First-principles data

- vanadium aluminum carbide (V<sub>2</sub>AlC) (P6<sub>3</sub>/mmc), substitutional Zr impurity at the Al site (Zr<sub>Al</sub>): DFT (r2SCAN) local magnetic moment on Zr 0 μB, relaxation volume 8.1 Å3, closest Zr-V contact 2.78 angstrom, closest Zr-Al contact 2.92 angstrom